Simulation summary

| formula | space group | system | method | result |
|---|---|---|---|---|
| magnesium metasilicate post-perovskite | Cmcm | strained +2.25% in shear between [010] and [100] | r2SCAN+D3(BJ)-ATM | elastic strain energy 1.107 meV/atom; shearing stress 1.948 GPa |
| anatase TiO2 | I41/amd | +1% uniaxial strain along [110] | Buckingham (force field) | elastic strain energy 0.564 meV/atom; applied uniaxial stress (σ > 0 for tension) 1.595 GPa |
| ordered Sc₀.₇₅In₀.₂₅N | P4/mmm | uniaxial [001] strain of +1.5%, laterally clamped | DFT (LDA) | elastic strain energy 2.825 meV/atom; applied uniaxial stress (σ > 0 for tension) 5.179 GPa |
| cristobalite-type germanium oxide | P4₁2₁2 | (110) in-plane biaxial strain of +2% | DFT (r2SCAN) | elastic strain energy 1.612 meV/atom; avg. in-plane stress (+ = tension) 0.865 GPa |